| Compound | Symmetry | Functional | Intrinsic carrier concentration n$_i$ at T = 300 K [cm⁻³] | Intrinsic carrier concentration n$_i$ at T = 600 K [cm⁻³] | Intrinsic carrier concentration n$_i$ at T = 900 K [cm⁻³] |
|---|---|---|---|---|---|
| BaPt | P6$_3$/mmc | HSE06 + spin-orbit coupling | 4.4e+20 | 5e+20 | 6.1e+20 |